Calculated properties

When ScNi$_{4}$B (P6/mmm) is calculated with r2SCAN, the spectral width of the indefinite-permittivity range is 0.00 eV and the mean imaginary dielectric constant ε₂ due to interband transitions at wavelengths of 800 to 2500 nm is 50.